First-principles data

Compound & Space group & Functional & Other spins edge below the valence band top [eV] & Other spins edge above the conduction band bottom [eV] \\
\hline
monoclinic Ag5Bi2F12 & C2/m & DFT-r2SCAN & 0.12 & 0.89 \\
monoclinic CaNbSi2O7 & C2 & DFT-r2SCAN & 3.49 & 0.50 \\
monoclinic Ca2V(HPO4)2(PO4)·H2O & C2/c & r²SCAN+U & 1.46 & 1.24 \\
orthorhombic Rb2Ni2CoS4 & Fmmm & DFT-r2SCAN & 0.54 & 0.11 \\
triclinic CuFeCr2O7 & P1 & r²SCAN+U & 1.09 & 1.24 \\
monoclinic ZnMoF5 & P2_1/c & r²SCAN+U & 2.35 & 0.20 \\
gamma-CoV2O6 & P-1 & r²SCAN+U & 0.21 & 0.08 \\
monoclinic Sr2PuRuO6 & P2_1/c & r²SCAN+U & 0.55 & 1.81 \\